Calculated properties

Task: estimate the rev-vdW-DF2 result for Si₂H₆(ad) → 2 SiH₃(ad) on Mo(110) (N(CH₃)₂ precoverage: 4.5 nm⁻²) (1.12 nm² surface supercell) (remark: this method missed its lab check on clean surfaces' barriers; the layer rearranges into a higher form than its reference, and a lower one may exist; only an estimate, as no saddle converged).
Answer: reverse activation barrier from the separately adsorbed products 3.67 eV